Simulation summary

r²SCAN+rVV10 gives MnSb2 [I4/mcm] an average volume per atom of 21 A^3/atom.

r2SCAN predicts that Ti5Si [Cmmm] has an average volume per atom of 16 A^3/atom.